First-principles data

Task: estimate the r2SCAN result for Ti5Si3 on Si(001), with segregated Pd.
Answer: interfacial energy 0.60 J m-2

Q: What does r2SCAN give for the NbO/diamond(100) metal-semiconductor junction?
A: The interfacial energy is 1.99 J m-2.